crystal	space group	method	result
TeO2 (tellurium dioxide)	Pna21, #33	r2SCAN+rVV10	change of the mean refractive index with pressure 28.68 10⁻³ per GPa; largest stress-optic coefficient 10.17 per TPa; largest acousto-optic figure of merit for longitudinal sound 69.9 10⁻¹⁵ s³/kg; largest Brillouin figure n⁷p²/ρv 976 10⁻⁹ m² s/kg
cubic perovskite lithium barium hydride	-	r2SCAN+rVV10	change of the mean refractive index with pressure 11.49 10⁻³ per GPa; largest stress-optic coefficient 10.54 per TPa; largest acousto-optic figure of merit for longitudinal sound 4.84 10⁻¹⁵ s³/kg; largest Brillouin figure n⁷p²/ρv 244 10⁻⁹ m² s/kg
BaZrN2	P4/nmm, #129	r2SCAN meta-GGA	change of the mean refractive index with pressure 5.13 10⁻³ per GPa; largest stress-optic coefficient 20.56 per TPa; largest acousto-optic figure of merit for longitudinal sound 18.6 10⁻¹⁵ s³/kg
Li2HfI6	P-31m, #162	r2SCAN+rVV10	change of the mean refractive index with pressure 50.46 10⁻³ per GPa; largest stress-optic coefficient 15.41 per TPa; largest acousto-optic figure of merit for longitudinal sound 67.09 10⁻¹⁵ s³/kg; largest Brillouin figure n⁷p²/ρv 1149 10⁻⁹ m² s/kg
Pb3O2(OH)2	P-421c, #114	r2SCAN+rVV10	change of the mean refractive index with pressure 73.28 10⁻³ per GPa; largest stress-optic coefficient 32.65 per TPa; largest acousto-optic figure of merit for longitudinal sound 217.3 10⁻¹⁵ s³/kg; largest Brillouin figure n⁷p²/ρv 1097.4 10⁻⁹ m² s/kg
K2TlAsS3	P213	DFT (PBEsol)	change of the mean refractive index with pressure 106.01 10⁻³ per GPa; largest stress-optic coefficient 62.04 per TPa; largest acousto-optic figure of merit for longitudinal sound 277.99 10⁻¹⁵ s³/kg; largest Brillouin figure n⁷p²/ρv 2410.3 10⁻⁹ m² s/kg
NaPH2S4	Fdd2, #43	r2SCAN+rVV10	change of the mean refractive index with pressure 80.56 10⁻³ per GPa; largest stress-optic coefficient 51.2 per TPa; largest acousto-optic figure of merit for longitudinal sound 151.22 10⁻¹⁵ s³/kg; largest Brillouin figure n⁷p²/ρv 2613.2 10⁻⁹ m² s/kg
KCl3 (potassium trichloride)	P-3c1, #165	r2SCAN+rVV10	change of the mean refractive index with pressure 55.51 10⁻³ per GPa; largest stress-optic coefficient 32.6 per TPa; largest acousto-optic figure of merit for longitudinal sound 66.28 10⁻¹⁵ s³/kg; largest Brillouin figure n⁷p²/ρv 764.3 10⁻⁹ m² s/kg
β-lead orthovanadate	-	r2SCAN+rVV10	change of the mean refractive index with pressure 19.49 10⁻³ per GPa; largest stress-optic coefficient 26.4 per TPa; largest acousto-optic figure of merit for longitudinal sound 45.67 10⁻¹⁵ s³/kg; largest Brillouin figure n⁷p²/ρv 762.1 10⁻⁹ m² s/kg
Rb2CO3 (rubidium carbonate)	P21/c, #14	r2SCAN+rVV10	change of the mean refractive index with pressure 14.68 10⁻³ per GPa; largest stress-optic coefficient 13.5 per TPa; largest acousto-optic figure of merit for longitudinal sound 9.06 10⁻¹⁵ s³/kg; largest Brillouin figure n⁷p²/ρv 164.3 10⁻⁹ m² s/kg
elpasolite cesium sodium indium chloride	-	r2SCAN+rVV10	change of the mean refractive index with pressure 17.85 10⁻³ per GPa; largest stress-optic coefficient 5.99 per TPa; largest acousto-optic figure of merit for longitudinal sound 8.30 10⁻¹⁵ s³/kg; largest Brillouin figure n⁷p²/ρv 124.4 10⁻⁹ m² s/kg
Rb2BrF3	C2/m	r2SCAN+rVV10	change of the mean refractive index with pressure 26.21 10⁻³ per GPa; largest stress-optic coefficient 30.8 per TPa; largest acousto-optic figure of merit for longitudinal sound 34.75 10⁻¹⁵ s³/kg